DFT results

When vacant O site in amorphous In–Ga–Zn oxide (In:Ga:Zn = 2:1:2) (mean over O[3In+1Zn] environments) is calculated with r²SCAN (remark: a learned potential made the glass; not checked against measurements), the site energy relative to the O-site mean in charge state +2 is 0.04 eV.